Calculated properties

## oxygen-vacancy–nitrogen complex near the amorphous SiO2/amorphous InGaZnO4 interface (model no. 2), 2.3 Å from interface 1 on the amorphous InGaZnO4 side
DFT-r2SCAN results
remark: one site in one model; the glass itself may hold the carrier; includes a wider rearrangement of the stack; the same calculation in HSE06 missed its lab check
(+2/+1) charge transition level above the a-InGaZnO4 VBM: 0.69 eV
(+1/-1) charge transition level above the a-InGaZnO4 VBM: 1.15 eV

## an O vacancy with added NH near the interface of amorphous Al2O3 on amorphous InGaZnO4, 1.5 Å into the amorphous InGaZnO4 from interface 1
DFT-HSE06 results
remark: one site in one model; the glass itself may hold the carrier; this method missed its lab check
(+2/0) charge transition level above the a-InGaZnO4 VBM: 2.03 eV

## O_i near the a-HfO2/a-InGaZnO4 interface, 0.5 Å into the amorphous HfO2 from interface 1, bonded to 1 O + 1 Zn at charge +2, bonded to 1 Hf + 1 In + 1 Zn at charge -2
TASK results
remark: one site in one model; a metastable level in HSE06; the glass itself may hold the carrier; its depth differs with its charge; the same calculation in HSE06 missed its lab check
(0/-1) charge transition level above the a-InGaZnO4 VBM: 1.54 eV